| compound | symmetry | system | functional | remark | result | observed |
|---|---|---|---|---|---|---|
| TiHfPtSe6 | No. 149 | - | rVV10 | - | lowest zone-centre optic mode frequency (negative when imaginary) -46.97 cm⁻¹ | - |
| PtCu2Al | No. 216 | - | GGA-PBEsol | - | lowest zone-centre optic mode frequency (negative when imaginary) 130.6 cm⁻¹ | - |
| CsNO3 | Pmmn | +1% biaxial strain in the (100) plane | SOGGA | - | lowest zone-centre optic mode frequency (negative when imaginary) 43.52 cm⁻¹; average high-frequency dielectric constant 2.534; n_avg (long-wavelength limit, mean over directions) 1.592 | unstrained CsNO3 (hexagonal, P31): refractive index 1.55 |
| Ba2Bi2O2S3 | No. 12 | -1.5% isotropic strain within the (100) plane | r²SCAN | - | lowest zone-centre optic mode frequency (negative when imaginary) 46.24 cm⁻¹; average high-frequency dielectric constant 6.879; n_avg (long-wavelength limit, mean over directions) 2.623 | - |
| LiTiPdTl | F-43m | - | GGA-PBEsol | - | lowest zone-centre optic mode frequency (negative when imaginary) 152.0 cm⁻¹; ne − no 0.000 | - |
| Cs3RbBr4 | Cmmm | +1% uniaxial strain along [001] | r²SCAN | - | lowest zone-centre optic mode frequency (negative when imaginary) 24.27 cm⁻¹; average high-frequency dielectric constant 2.435; n_avg (long-wavelength limit, mean over directions) 1.560 | - |
| ZrPtIn | No. 189 | - | WC | - | lowest zone-centre optic mode frequency (negative when imaginary) 67.16 cm⁻¹ | - |
| SbGa3P2As2 | P3m1 | at 4 GPa | GGA-PBEsol | - | lowest zone-centre optic mode frequency (negative when imaginary) -36.65 cm⁻¹ | - |
| Mg3BeS2Se2 | No. 160 | - | r²SCAN | - | lowest zone-centre optic mode frequency (negative when imaginary) 40.58 cm⁻¹; average high-frequency dielectric constant 4.306; n_avg (long-wavelength limit, mean over directions) 2.075; ne − no -0.020 | - |
| GeSe2O6 | No. 14 | - | r²SCAN | - | lowest zone-centre optic mode frequency (negative when imaginary) 78.66 cm⁻¹; average high-frequency dielectric constant 3.331; n_avg (long-wavelength limit, mean over directions) 1.825 | - |
| Cu5Ag3 | Amm2 | - | r²SCAN | - | lowest zone-centre optic mode frequency (negative when imaginary) 55.64 cm⁻¹ | - |
| K2NaZnF6 | No. 87 | - | PET-MAD-S 1.6 (machine-learned potential) | doubtful | lowest zone-centre optic mode frequency (negative when imaginary) 21.03 cm⁻¹ | - |
| Cd2OS | No. 156 | pressurized to 1 GPa | LDA | - | lowest zone-centre optic mode frequency (negative when imaginary) 35.94 cm⁻¹ | - |
| ordered Sc0.5Al0.5N | No. 156 | -2.4% isotropic strain within the (0001) plane | GGA-PBEsol | - | lowest zone-centre optic mode frequency (negative when imaginary) 90.33 cm⁻¹; direction-averaged lattice contribution to the thermal conductivity at 300 K 65.30 W/(m·K); in-plane (⊥ c) lattice thermal conductivity at 300 K 81.03 W/(m·K); c-axis component of the lattice thermal conductivity tensor at 300 K 33.81 W/(m·K); orientation-averaged phonon thermal conductivity at 300 K for isotopically pure material 65.33 W/(m·K) | - |
| BePbS2 | No. 26 | - | GGA-PBEsol | - | lowest zone-centre optic mode frequency (negative when imaginary) 37.29 cm⁻¹; average high-frequency dielectric constant 7.297; n_avg (long-wavelength limit, mean over directions) 2.701 | - |
| Hf4NbWAl6 | No. 12 | - | PET-OMat-S (machine-learned potential) | - | lowest zone-centre optic mode frequency (negative when imaginary) 35.20 cm⁻¹ | - |